Calculated properties

[r2SCAN meta-GGA] a-InGaZnO4 (cooling rate 270 K/ps), O atom (bonded to 3 In and 1 Ga; 2.74 Å from the defect) at an O vacancy holding one H (charge +1; as H on metal; the missing O was bonded to 2 In and 1 Ga; nearest metals Ga at 1.9 Å, In at 2.1 Å, In at 2.5 Å, Ga at 3.5 Å and In at 3.5 Å) (remark: such values missed their lab check; a learned potential made the glass): quadrupole coupling C_Q of ¹⁷O = 3.13 MHz, field-gradient asymmetry η = 0.21